Computed values

amorphous SiO2 with 4.1 OH per nm², reaction O-H* + Ti(NMe2)4 → O-Ti(NMe2)3* + HNMe2 (Ti(NMe2)4 = tetrakis(dimethylamido)titanium) at a full inhibitor layer of bis(dimethylamino)dimethylsilane (bound by SiMe2(NMe2)2 + H* → SiC4H12N* + C2H7N; 2.1 per nm²), less one molecule per cell,, 1.45 nm² cell, gas at 10 Pa | transition-state theory on optB88-vdW//r2SCAN+rVV10 (remark: not checked against measurements; one patch of a glass that a learned potential made; the reference layer relaxed to a lower form; the slab has a lower form; with estimated vibrations) | log10 of the net rate per site in s⁻¹ at 150 °C, ignoring competing reactions: 4.2 | log10 of the net rate per site in s⁻¹ at 250 °C, ignoring competing reactions: 4.2 | log10 of the net rate per site in s⁻¹ at 350 °C, ignoring competing reactions: 4.0
amorphous Si3N4 with 4.3×10¹⁴ cm⁻² NH2 and 4.3×10¹⁴ cm⁻² NH, reaction N-H* + AlMe3 → N-AlMe2* + CH4 (AlMe3 = trimethylaluminium), cell footprint 1.16 nm², gas pressure set to 10 Pa | transition-state theory on r2SCAN+rVV10 (remark: this method missed its lab check on sticking probabilities; its edge-sharing tetrahedra may be unusually reactive; one patch of a glass that a learned potential made; the slab has a lower form) | log10 of the net rate per site in s⁻¹ at 150 °C, ignoring competing reactions: 1.9 | log10 of the net rate per site in s⁻¹ at 250 °C, ignoring competing reactions: 3.7 | log10 of the net rate per site in s⁻¹ at 350 °C, ignoring competing reactions: 3.2 | log10 of the net rate per site in s⁻¹ at 450 °C, ignoring competing reactions: 2.5